* Pb₇Bi₃O₂ (space group I4/mmm): hybrid DFT (HSE06) (remark: doubtful) DOS within ~0.4 eV of E_F 0.284 states/eV per atom
* Sb₃Al₅N₇P (space group P3m1): DFT (r2SCAN) DOS within ~0.4 eV of E_F 0.272 states/eV per atom
* TiWMn₄ (space group P3̄m1): hybrid DFT (HSE06) DOS within ~0.4 eV of E_F 0.821 states/eV per atom
* GeIn2S2Te2 (space group Pmm2), at 0.5 GPa: DFT-PBEsol DOS within ~0.4 eV of E_F 0.284 states/eV per atom
* MnPd (space group P4/mmm): DFT (LDA) DOS within ~0.4 eV of E_F 0.574 states/eV per atom, max. atomic spin moment m_s 3.682 Bohr magnetons; vs expt.: MnPd (CuAuI type, P4/mmm): ordered moment 4.4 μB (for Mn, 298 K, neutron diffraction)
* TiCu₆Al₆ (space group Immm): vdW-DF3-opt2 DOS within ~0.4 eV of E_F 0.329 states/eV per atom
* HfTaSe₄ (space group P3̄m1): vdW-DF3-opt2 DOS within ~0.4 eV of E_F 0.359 states/eV per atom
* Zr4NiPt3Ge4 (space group Pm): DFT (LDA) DOS within ~0.4 eV of E_F 0.345 states/eV per atom
* Al₂TaC₂ (space group C2/m), Immm site ordering: DFT (r2SCAN) DOS within ~0.4 eV of E_F 0.375 states/eV per atom, total-energy difference E − E(ordered C2/c) 39.64 meV/atom
* PuGe₂ (space group C2/c), +2.25% strain along the [001] axis, no transverse cell relaxation: DFT (r2SCAN) DOS within ~0.4 eV of E_F 1.009 states/eV per atom, max. atomic spin moment m_s 5.095 Bohr magnetons, E_strained − E_unstrained 3.174 meV/atom, longitudinal stress in uniaxial tension (+) or compression (−) 2.005 GPa
* La₅Nb₂O₁₂ (space group C2/m): hybrid DFT (HSE06) (remark: doubtful: the cell may not be fully relaxed) DOS within ~0.4 eV of E_F 0.077 states/eV per atom
* Ag₄Al₃GaTe₈ (space group Cm), uniaxial strain ε = -3% along [001]: AM05 DOS within ~0.4 eV of E_F 0.098 states/eV per atom
* Mn6Fe3Co2Ni (space group Cm): r2SCAN+rVV10 DOS within ~0.4 eV of E_F 1.268 states/eV per atom
* SrMn₂Al₉ (space group P6/mmm): DFT-PBEsol DOS within ~0.4 eV of E_F 0.486 states/eV per atom, spin polarisation of the electronic states near the Fermi level -23.15 %, max. atomic spin moment m_s 1.283 Bohr magnetons
* PbSn₄HgSe₆ (space group P2/m): optB88-vdW DOS within ~0.4 eV of E_F 0.149 states/eV per atom
* CrWN₂ (space group Cm): TM DOS within ~0.4 eV of E_F 0.427 states/eV per atom, max. atomic spin moment m_s 2.358 Bohr magnetons